With r2SCAN+rVV10, we obtain for the reaction O-H* + RuCpEt(CO)2 → O-RuEt(CO)2* + CpH (RuCpEt(CO)2 = dicarbonyl(cyclopentadienyl)(ethyl)ruthenium) at a full inhibitor layer of acetic acid (bound by AcOH + OH* → C2H3O2* + H2O; 0.7 per nm²) on methylated a-SiO$_{2}$ (SiOCH model) with 2.8 Si-CH$_{3}$ and 1.4 OH per nm² (1.45 nm² cell) (remark: one patch of a glass that a learned potential made; the slab may have a lower form) an atoms-in-molecules (AIM) charge of the reacting O atom at the transition state of -1.44 e, an atoms-in-molecules (AIM) charge of the reacting H atom at the transition state of 0.40 e, an atoms-in-molecules (AIM) charge of the reacting Ru atom at the transition state of 0.98 e and an atoms-in-molecules (AIM) charge of the reacting C atom at the transition state of -0.17 e.
With r2SCAN+rVV10, we obtain for the reaction O-H* + Hf(MeCp)2Me2 → O-Hf(MeCp)2Me* + CH4 (Hf(MeCp)2Me2 = dimethylbis(methylcyclopentadienyl)hafnium) at a full inhibitor layer of bis(dimethylamino)dimethylsilane (bound by SiMe2(NMe2)2 + H* → SiC4H12N* + C2H7N; 1.7 per nm²) on a-HfO$_{2}$ with an OH site density of 6.7 sites/nm² (1.19 nm² cell) (remark: one patch of a glass that a learned potential made) an atoms-in-molecules (AIM) charge of the reacting O atom at the transition state of -1.30 e, an atoms-in-molecules (AIM) charge of the reacting H atom at the transition state of 0.45 e, an atoms-in-molecules (AIM) charge of the reacting Hf atom at the transition state of 2.23 e and an atoms-in-molecules (AIM) charge of the reacting C atom at the transition state of -0.44 e.